DFT results

| Formula | Symmetry | Theory | Remark | Energy of mixing from LuVO4 and InVO4 in the I41/a structure [meV/atom] |
|---|---|---|---|---|
| LuInV2O8 | I-4, No. 82 | HSE | doubtful: it includes the strain energy of another functional's geometry | 3.627 |